Calculated properties

When the gas-phase dissociation Ru(allyl)Cl(CO)2 → Ru(allyl)Cl(CO) + CO is calculated with r2SCAN-D4//ωB97X-D3(BJ) (remark: not checked against measurements), the BDE(0 K) is 1.34 eV. We ran r2SCAN-D4//ωB97X-D3(BJ) on the I⁺ + Mo + 2e⁻ channel in the electron ionization of gas-phase MoI (remark: not checked against measurements; includes a large, rough spin-orbit shift) and found that its thermochemical threshold at 0 K is 12.93 eV. When the reaction Al(CH3)I* → AlI* + CH3* on Al-terminated Al3Ti(110) is calculated with optB88-vdW//rev-vdW-DF2 (remark: the same calculation in rev-vdW-DF2 missed its lab check; the top lies below the separated reactants or products), the energy barrier for the surface reaction from the adsorbed initial state is 0.46 eV. We ran r2SCAN+rVV10 on Cu_6 cluster adsorbed on Cu(100) (lowest-energy 3D or upright configuration) and found that its smallest Cu-Cu separation within the cluster is 2.38 Å, its nearest-neighbour distance to surface Cu is 2.38 Å, its Bader charge transfer from the cluster to the support (positive when the cluster loses electrons) is -0.06 e, its net Hirshfeld spin moment of the cluster is 0.0 μB and its energy to detach the cluster from the support with its shape held frozen (positive if bound) is 11.28 eV. When wurtzite-type AlN with gallium substituted on 16.7% and lutetium on 16.7% of the cation sites (single-domain, fully relaxed Al<sub>32</sub>Ga<sub>8</sub>Lu<sub>8</sub>N<sub>48</sub> supercell, one special quasi-random structure) is calculated with DFT-PBEsol (remark: not checked against measurements), the elastic constant C<sub>11</sub> is 306 GPa, the elastic constant C<sub>12</sub> is 136 GPa, the elastic constant C<sub>13</sub> is 117 GPa, the elastic constant C<sub>33</sub> is 274 GPa and the elastic constant C<sub>44</sub> is 89 GPa. When an O atom (bonded to 1 In, 1 Ga and 1 Zn; 3.03 Å from the defect) at interstitial H (charge -1; as a hydroxyl; nearest metals Ga at 2.4 Å, In at 2.6 Å, In at 2.8 Å, Ga at 2.8 Å and In at 2.8 Å) in amorphous InGaZnO4 of low density (5.53 g/cm³) is calculated with DFT (r2SCAN) (remark: such values missed their lab check; a learned potential made the glass; the structure isn't a minimum in HSE06; metals trap two of the electrons, and in HSE06 such forms are almost never as stable as charge +1; includes a lasting rearrangement of the glass), the NQCC C_Q for ¹⁷O is 5.41 MHz and the asymmetry η<sub>Q</sub> of the quadrupole coupling tensor is 0.27. We ran scalar-relativistic r2SCAN on a single gas-phase pair of neutral B and Ta atoms (lowest electronic state found, interaction energy divided by the bare nuclear Coulomb repulsion) (remark: not checked against measurements) and found that its ratio of the interatomic potential to the unscreened nuclear Coulomb repulsion at 0.45 Å is 0.0668, its ratio of the interatomic potential to the unscreened nuclear Coulomb repulsion at 0.5 Å is 0.0540 and its ratio of the interatomic potential to the unscreened nuclear Coulomb repulsion at 0.6 Å is 0.0363. When the surface reaction CHNH<sub>2</sub>_ads → CHNH_ads + H_ads on single-crystal Ir(111) is calculated with r2SCAN+rVV10//rev-vdW-DF2 (remark: not checked against measurements), the ΔE<sub>rxn</sub> (species adsorbed separately) is 0.09 eV. We ran transition-state theory on ωB97M(2)//PBE0-D3(BJ) on the gas-phase reaction Cu(dmap)2 + NH3 → Cu(NH2)(dmap) + Hdmap (dmap: 1-dimethylamino-2-propoxo) (remark: not checked against measurements; the saddle lies below the separated products; the barrier from the reactants' complex may be much higher) and found that its log10 k<sub>eff</sub> (s⁻¹) per molecule at 100 Pa co-reactant pressure and 200 °C is -3.8, its log10 k<sub>eff</sub> (s⁻¹) per molecule at 100 Pa co-reactant pressure and 300 °C is -2.8 and its log10 k<sub>eff</sub> (s⁻¹) per molecule at 100 Pa co-reactant pressure and 400 °C is -2.1. We ran rev-vdW-DF2 on the reaction Mo(CH2CHCH2)Cp(CO)2* + H* → MoCp(CO)2* + CH3CHCH2* on Mo(110) (remark: this method missed its lab check; only an estimate, as no saddle converged) and found that its activation energy E<sub>a</sub> (reference: reactants adsorbed separately) is 1.66 eV. We ran r2SCAN+rVV10 on a Si atom (in Cl3Si; bonded to 3 Cl, and to O of the surface) of reacted SiCl4 (split into Cl3Si (on Al and O) and Cl (on Al)) on clean α-Al<sub>2</sub>O<sub>3</sub>(0001) slab (at a coverage of 0.73/nm²) (remark: other products may be lower) and found that its smallest bond length d(Si–Cl) is 1.99 Å, its largest bond length d(Si–Cl) is 2.14 Å, its length of the Si-O bond to the substrate is 1.63 Å and its vertical position with respect to the top non-H surface atom prior to adsorption is 1.8 Å. We ran hybrid DFT (HSE06) on a near-interface O vacancy with 2 N substituted for 2 O beside it, for amorphous HfO<sub>2</sub> on amorphous InGaZn<sub>4</sub>O<sub>7</sub> (0.2 Å into the a-HfO<sub>2</sub> from interface 1) (remark: one site in one model; a metastable level; the glass itself may hold the carrier; the defect moves or rebonds away from this site; this method missed its lab check) and found that its +2/+1 CTL referenced to the VBM of amorphous InGaZn<sub>4</sub>O<sub>7</sub> is 2.23 eV. We ran RPBE//rev-vdW-DF2 on CH<sub>3</sub>CHCH<sub>2</sub> adsorbed on the (111) facet of CoSi<sub>2</sub> with Si as the terminating layer (remark: the same calculation in rev-vdW-DF2 missed its lab check) and found that its adsorption energy (negative values indicate binding) is 0.20 eV and its formation energy relative to CH<sub>4</sub>(g) and H<sub>2</sub>(g) is 3.24 eV. When Cl substituting for Ru at the RuAl(110)/Ta-terminated WC-type TaN(0001) coincidence interface (most energetically favourable site, 1 impurity atom per 1.51 nm², cell matching 6:10, misorientation 24.7°, strain on TaN 1.6%/-0.5%) is calculated with DFT (r2SCAN) (remark: an idealized interface, with no sites tried inside the TaN), the distance between the chlorine solute and its closest tantalum neighbor is 2.41 Å, the distance between the chlorine solute and its closest ruthenium neighbor is 2.44 Å, the distance between the chlorine solute and its closest aluminum neighbor is 2.47 Å, the Bader charge of solute Cl is -0.96 e and the Voronoi atomic volume of segregated Cl is 15.6 Å^3. We ran harmonic transition-state theory on RPBE//rev-vdW-DF2 on the reaction O3* → O2* + O* on Ru(0001) precovered with 9.8 O per nm² (1.02 nm² cell) (remark: no saddle was found on the path) and found that its log10 of the reverse rate constant in s⁻¹ at 300 °C, per site at unit coverages is -4.0 and its log10 of the probability of reaction per impinging gas molecule at 300 °C, provided the layer does not block it is 0.0. We ran DFT (r2SCAN) on P on Hf's site in monoclinic HfO2 (P21/c) (charge +1, C1 symmetry, local vibrational mode: the 4th highest of 4, mainly a stretch of O-P) (remark: its lab check passed, but had no case like this; may lie within the host's longitudinal optical band) and found that its ¹⁶O → ¹⁸O isotope shift of the harmonic frequency for an O atom 1.59 Å from the defect P atom is -28.4 cm-1. When Ti on the Mo site in trimolybdenum silicide (Pm-3n) is calculated with LAK + defect scattering theory (remark: not checked against measurements), the Δρ<sub>0</sub>/c in the dilute limit is 3.74 μΩ cm per at.%. When the gas-phase dissociative ionization e⁻ + AlEtCl2 → AlEtCl⁺ + Cl + 2 e⁻ is calculated with CCSD(T)//ωB97X-D3(BJ) (remark: not checked against measurements), the thermochemical threshold at 0 K is 11.96 eV. We ran DFT (r2SCAN) on a Ga atom (neighbours O at 1.81, 1.84 and 1.89 Å; nearest metal In at 2.95 Å; 1.78 Å from the defect) with the most spin in its sphere at an O vacancy (charge +1; the missing O was bonded to 3 In and 1 Ga; nearest metals Ga at 1.8 Å, In at 2.3 Å, In at 2.4 Å, In at 3.2 Å and In at 3.7 Å) in amorphous InGaO_x (In/Ga = 3/1) (remark: a learned potential made the glass; it may ionize in a larger cell; this form is never the stable one in HSE06) and found that its integrated s spin density within the atom's PAW sphere is 0.074 electrons, its p-orbital spin population in the atom's PAW sphere is 0.077 electrons and its d component of the site-projected spin magnetisation (PAW sphere) is 0.008 electrons. When Si in an interstitial position in diamond-cubic germanium (charge state +2) is calculated with DFT-PBEsol (remark: from a small supercell, whose images affect the defect strongly), the distance between Si and its 4 nearest Ge neighbours is 2.59 Å and the interatomic distance r between Si and its 5th–10th closest Ge atoms is 2.90 Å. When the reaction [C5H7O2]* + MoO2Cl2 → Cl* + [C5H7O2]MoO2Cl at a full inhibitor layer of acetylacetone (enol) (bound by Hacac + NH2* → C5H7O2* + NH3; 3.4 per nm²) on amorphous Si3N4 with 4.3 NH2 and 4.3 NH per nm² (1.16 nm² cell, gas at 10 Pa) is calculated with transition-state theory on r2SCAN+rVV10 (remark: not checked against measurements; a higher saddle may lie on the way; its edge-sharing tetrahedra may be unusually reactive; one patch of a glass that a learned potential made; the slab has a lower form; with estimated vibrations), the log₁₀ of the net reaction rate per surface site (s⁻¹) at 250 °C, side reactions ignored is -25.4, the log₁₀ of the net reaction rate per surface site (s⁻¹) at 400 °C, side reactions ignored is -19.8 and the log₁₀ of the net reaction rate per surface site (s⁻¹) at 550 °C, side reactions ignored is -16.2. When W on the Dy site in C-type dysprosium(III) oxide (substitutional site 8a, coordination number 6 with O ligands, mean bond length at the site 2.28 Å) is calculated with DD-RSH-CAM (remark: spin-orbit coupling matters here, and is left out; less sure for a partly filled d or f shell; the host's gap may be too wide), the (0/-1) level relative to the valence band maximum is 6.55 eV and the (0/-1) level's depth below the conduction band minimum is 0.18 eV. We ran DFT (LDA) on orthorhombic Pbca (antipolar) ZrO<sub>2</sub> doped with Sn at a 6.25% cation-site fraction and made O-deficient by uncompensated vacancies on 1.56% of O sites (stress-free, Zr<sub>30</sub>Sn<sub>2</sub>O<sub>63</sub> SQS supercell, one configuration) (remark: not checked against measurements) and found that its shortest pseudocubic lattice parameter is 4.977 Å, its intermediate edge length of the pseudocubic cell is 5.043 Å and its longest pseudocubic lattice parameter is 5.216 Å. We ran hybrid DFT (HSE06) on a C DB with three Si nearest neighbours near the interface of SiO<sub>2</sub>/4H-SiC, polar faces (distance from interface 2 0.9 Å, within 4H-SiC, (000-1) C-face in contact with SiO<sub>2</sub>) (remark: one site in one model; one charge is only metastable; this method failed its lab check) and found that its thermodynamic transition level ε(+1/0) relative to the 4H-SiC valence band maximum is -0.13 eV, its +1/0 ionization level below the CBM of 4H-SiC is 3.27 eV, its +1/0 CTL referenced to the VBM of amorphous SiO<sub>2</sub> is 2.23 eV and its E<sub>c</sub> − E(+1/0), amorphous SiO<sub>2</sub> is 5.25 eV. When wurtzite GaN with Er on 50% of the cation sites (stress-free, one quasi-random Ga24Er24N48 cell, uniform polarization reversal through the layered hexagonal structure) is calculated with r2SCAN+rVV10 (remark: 4f levels left out), the volume per cation site at the transition state is 27.54 Å^3, the c/a ratio at the transition state is 1.315 and the calculated E<sub>gap</sub> (at the transition state) is 1.46 eV. When the reaction AlI2* + NiCl2* → AlClI2* + NiCl* on Al/Ni-terminated NiAl(110) is calculated with harmonic transition-state theory on optB88-vdW//rev-vdW-DF2 (remark: the same calculation in rev-vdW-DF2 missed its lab check on barriers; a pose with a barely broken bond is lower; further bonds break past the saddle), the log10 of the reverse rate constant in s⁻¹ at 300 °C, per site at unit coverages is 8.9. We ran r2SCAN + defect scattering theory on Ru on the Al site in zirconium trialuminide (I4/mmm) (Al on 4d in the ideal crystal, tetragonal D0_23 polymorph) (remark: not checked against measurements) and found that its direction-averaged residual resistivity per atomic percent in the dilute limit is 63.6 μΩ cm per at.%, its specific residual resistivity along the a axis (dilute limit) is 43.4 μΩ cm per at.% and its dilute-limit defect resistivity per at.% for current along c is 104 μΩ cm per at.%. When a surface Ga atom (bonded to 4 O; 3.4 Å below the surface's top heavy atom; one of 4 alike) of OH-terminated β-Ga<sub>2</sub>O<sub>3</sub>(010) with 5.8 terminal and 5.8 bridging hydroxyls per nm² is calculated with PBEsol ΔSCF on r2SCAN+rVV10 geometries (remark: its lab check passed, but had no case like this), the Ga 2p3/2 binding energy shift relative to the substrate peak is 0.23 eV. When wurtzite GaN with Nd on 8.33% of the cation sites (stress-free, one quasi-random Ga44Nd4N48 cell) is calculated with DFT-PBEsol (remark: not checked against measurements), the kt² is 2.6 %. When an O vacancy in a stack of amorphous Ta2O5 between TiN(001) electrodes (7.4 Å from the electrode's outer plane at interface 1, in the amorphous Ta2O5, at a site bonded to 2 Ta, 8.6×10¹³ per cm²) is calculated with DFT (r2SCAN) (remark: one site in one model; the oxide holds a little charge at the Fermi level), the defect charge state q at the Fermi level of the electrode is 0.00 e. When F on O's site next to Mg on Si's site in α-quartz SiO2 (P3221) (charge 0, spin 1/2, about C1 symmetry, nucleus: Si with 4 O at 1.59 to 1.67 Å, 1.67 Å from the atom with the most spin) is calculated with hybrid DFT (HSE06) (remark: HSE06, which gave the structure, may spread the hole too far; the isotropic part lacks core polarization), the ²⁹Si isotropic hyperfine coupling constant is 33.0 MHz and the b(²⁹Si) (A∥ = a + 2b) is -0.83 MHz. We ran PBE0-D3(BJ) on r2SCAN+rVV10 geometries on the reaction Si-N + NH3 → Si-NH2 + H-N of one molecule with one Si-N bond in glassy Hf<sub>2</sub>Si<sub>2</sub>O<sub>5</sub>N<sub>2</sub> (one representative 1.72 Å bond, attacked Si coordinated by 2 O and 2 N, leaving N by 3 Si at 109° and 128° to that bond) (remark: not checked against measurements; a learned potential made the glass; the search is unsure in glasses with a metal) and found that its energy of the molecular precursor state relative to the gas-phase molecule plus the empty glass is 0.21 eV.